Computed values

DD-PBE0 on HSE06 geometries run on Si, Co_{Si} center, charge -1, spin 1, about Cs symmetry, nucleus: Si with 4 Si at 2.33 to 2.36 Å, 3.89 Å from the atom with the most spin, mean of 4 alike (remark: the isotropic part lacks core polarization) finished: isotropic part of the ²⁹Si hyperfine tensor = -8.25 MHz, A_dip(²⁹Si) (A∥ = A_iso + 2A_dip) = -1.24 MHz